DFT results

Crystal; System; Method; Remark; log10 of the ratio of the uptake rate on W(110) to that on Si3N4 at 150 °C
bare W(110) versus amorphous Si3N4 with 4.3 NH2 and 4.3 NH per nm²; "initial uptake of Mo(CO)6 after the inhibitor 1,2,4-triazole (100 Pa; a full layer wherever it stays), precursor at 10 Pa"; transition-state theory on r²SCAN+rVV10 (no better than guessing on published processes); "this method missed its lab check on sticking probabilities; first steps on ideal surfaces, not a film's selectivity; one patch of a glass that a learned potential made; the slab has a lower form; this approach missed its lab check on selectivity; uptake on W(110) may be too high"; 11.8